DFT results

monoclinic Hg<sub>2</sub>As<sub>3</sub>Br (C2/c)
functional: r²SCAN+rVV10
lowest optical vibration at Γ: 31 cm⁻¹
highest vibration at Γ, with the longitudinal shift: 263 cm⁻¹

tetragonal Hg<sub>2</sub>GeSe<sub>4</sub> (I-4)
functional: r²SCAN+rVV10
lowest optical vibration at Γ: 35 cm⁻¹
highest vibration at Γ, with the longitudinal shift: 290 cm⁻¹

hexagonal sodium hexafluorophosphate (P6<sub>3</sub>)
functional: r²SCAN+rVV10
lowest optical vibration at Γ: 28 cm⁻¹
highest vibration at Γ, with the longitudinal shift: 919 cm⁻¹

AsTe2O6F (Pmn21)
functional: r²SCAN+D4
lowest optical vibration at Γ: 51 cm⁻¹
highest vibration at Γ, with the longitudinal shift: 932 cm⁻¹
least principal static permittivity: 9.56

monoclinic KRbI<sub>2</sub>Br<sub>4</sub> (P2/m)
functional: r²SCAN+rVV10
lowest optical vibration at Γ: 31 cm⁻¹
highest vibration at Γ, with the longitudinal shift: 203 cm⁻¹

tetragonal Ba<sub>4</sub>AsNTe (I4mm)
functional: r²SCAN+rVV10
lowest optical vibration at Γ: 14 cm⁻¹
highest vibration at Γ, without the longitudinal shift: 365 cm⁻¹

orthorhombic Cs<sub>2</sub>TeSe<sub>2</sub> (Imm2)
functional: r²SCAN+rVV10
lowest optical vibration at Γ: 26 cm⁻¹
highest vibration at Γ, with the longitudinal shift: 197 cm⁻¹
mean frequency of the polar vibrations: 71 cm⁻¹

LiBF4 (P63)
functional: r²SCAN+rVV10
lowest optical vibration at Γ: -23 cm⁻¹
highest vibration at Γ, with the longitudinal shift: 1161 cm⁻¹

orthorhombic HgBiKSe<sub>3</sub> (Cmcm)
functional: r²SCAN+rVV10
lowest optical vibration at Γ: -13 cm⁻¹
highest vibration at Γ, with the longitudinal shift: 187 cm⁻¹

orthorhombic NiLi<sub>2</sub>P<sub>2</sub> (Cmcm)
functional: r²SCAN+rVV10
lowest optical vibration at Γ: 79 cm⁻¹
highest vibration at Γ, with the longitudinal shift: 531 cm⁻¹

tetragonal Bi<sub>2</sub>Sr<sub>4</sub>O (I4mm)
functional: r²SCAN+rVV10
lowest optical vibration at Γ: 55 cm⁻¹
highest vibration at Γ, with the longitudinal shift: 325 cm⁻¹
mean frequency of the polar vibrations: 81 cm⁻¹

KMgP (P4/nmm)
functional: r²SCAN+rVV10
lowest optical vibration at Γ: 110 cm⁻¹
highest vibration at Γ, with the longitudinal shift: 368 cm⁻¹
mean frequency of the polar vibrations: 175 cm⁻¹

hexagonal BeLiRbF<sub>4</sub> (P6<sub>3</sub>)
functional: r²SCAN+rVV10
lowest optical vibration at Γ: 63 cm⁻¹
highest vibration at Γ, with the longitudinal shift: 900 cm⁻¹

orthorhombic AlLi<sub>3</sub>As<sub>2</sub> (Ibam)
functional: r²SCAN+rVV10
lowest optical vibration at Γ: 53 cm⁻¹
highest vibration at Γ, with the longitudinal shift: 487 cm⁻¹

rhombohedral lithium metaphosphate (R-3)
functional: r²SCAN+rVV10
lowest optical vibration at Γ: 53 cm⁻¹
highest vibration at Γ, with the longitudinal shift: 1317 cm⁻¹

C49 titanium disilicide (Cmcm)
functional: r²SCAN
lowest optical vibration at Γ: 199 cm⁻¹
highest vibration at Γ, without the longitudinal shift: 474 cm⁻¹

orthorhombic GeSiAs<sub>2</sub>Se<sub>2</sub> (Pnna)
functional: r²SCAN+rVV10
lowest optical vibration at Γ: 25 cm⁻¹
highest vibration at Γ, with the longitudinal shift: 458 cm⁻¹

orthorhombic AuRbP (Cmce)
functional: r²SCAN+rVV10
lowest optical vibration at Γ: 39 cm⁻¹
highest vibration at Γ, with the longitudinal shift: 421 cm⁻¹

monoclinic SnPb<sub>2</sub>Br<sub>6</sub> (C2/m)
functional: r²SCAN+rVV10
lowest optical vibration at Γ: 28 cm⁻¹
highest vibration at Γ, with the longitudinal shift: 157 cm⁻¹
mean frequency of the polar vibrations: 40 cm⁻¹

monoclinic PbBrCl<sub>3</sub> (P2<sub>1</sub>/m)
functional: r²SCAN+rVV10
lowest optical vibration at Γ: 24 cm⁻¹
highest vibration at Γ, with the longitudinal shift: 332 cm⁻¹

orthorhombic AuCuH<sub>2</sub>S<sub>2</sub> (Cmme)
functional: r²SCAN+D4
lowest optical vibration at Γ: -55 cm⁻¹
highest vibration at Γ, with the longitudinal shift: 2560 cm⁻¹

orthorhombic ZnBa<sub>2</sub>I<sub>2</sub>Cl<sub>4</sub> (Fmm2)
functional: r²SCAN+rVV10
lowest optical vibration at Γ: -30 cm⁻¹
highest vibration at Γ, with the longitudinal shift: 376 cm⁻¹

LaBiO2Te (C2/m)
functional: r²SCAN+rVV10
lowest optical vibration at Γ: 46 cm⁻¹
highest vibration at Γ, with the longitudinal shift: 506 cm⁻¹
mean frequency of the polar vibrations: 60 cm⁻¹

hexagonal LuN<sub>6</sub> (P6<sub>3</sub>/m)
functional: r²SCAN
lowest optical vibration at Γ: 81 cm⁻¹
highest vibration at Γ, without the longitudinal shift: 2037 cm⁻¹